Task: estimate the r2SCAN result for Zr3CN (space group Imm2).
Answer: mass density 6.535 g/cm3, mean nearest-neighbour (NN) spacing 2.267 Å, mean N–neighbor distance (6 nearest neighbors) 2.297 Å and mean C–neighbor distance (6 nearest neighbors) 2.302 Å

Q: What does PET-OMat-S (machine-learned potential) give for the Co-Mg-In compound CoMgIn3 (space group Pm-3m)?
A: The Poisson's ratio νH in the Hill approximation is 0.355.

Q: What does PBEsol give for B substituting for C in ScMnFe2C (space group P4/mmm) (1 in 8)?
A: The lattice parameter a is 3.817 Å, the lattice parameter c is 3.801 Å, the mean distance between the dopant and its 6 nearest neighbours is 1.953 Å and the relative change in mean atomic volume is 0.717 %.

Q: What does LDA give for the (010) surface plane of Pb4SSeTe2 (space group C2/m) (4.4 Å thick)?
A: The VBM depth below vacuum is 4.85 eV.